Calculated properties

We ran HISS on the TiPd (110) surface (space group P4/mmm, #123) (d_slab = 3.9 Å) (remark: doubtful: it includes the strain energy of another functional's geometry) and found that its surface formation energy is 1.88 J/m2.